Crystal & Case & Theory & Remark & Result \\
\hline
α-cristobalite SiO2(101) with 4.9 single silanols per nm² & surface O atom (bonded to Si, and to W of the adsorbate; 0.4 Å below the adsorbate-free surface's top heavy atom) beside the adsorbed product of the step O-W(NtBu)2(NMe2)* + O3 → O-W(NtBu)2(NMeCH2-OOOH)* (earlier: W(NtBu)2(NMe2)2 binds at O-H and loses NMe2 as HNMe2), coverage 0.61 per nm² & PBEsol ΔSCF on r²SCAN+rVV10 geometries & its lab check passed, but had no case like this; the product may have lower forms & O 1s binding energy (referenced to the vacuum level of the adsorbate-free surface, calibrated to one measured line) 537.14 eV; O 1s BE shift from the substrate signal -0.80 eV \\
aminated monoclinic HfO$_{2}$(001) (bridging NH$_{2}$: 3.8 nm⁻², bridging OH: 3.8 nm⁻²) & O atom (bonded to H and C; donating an H bond to O) of intact adsorbed HCOOH, θ = 0.95 nm⁻² & r²SCAN ΔSCF on r²SCAN+rVV10 geometries & its lab check passed, but had no case like this; the surface is metastable, as it has a lower form; at best metastable, as a reacted form is lower & O 1s binding energy (referenced to the vacuum level of the adsorbate-free surface, calibrated to one measured line) 538.78 eV; O 1s BE shift from the substrate signal 4.07 eV; O 1s BE shift from the substrate line (initial-state part only) 2.52 eV; core-hole screening contribution to the O 1s BE shift relative to the substrate signal 1.55 eV \\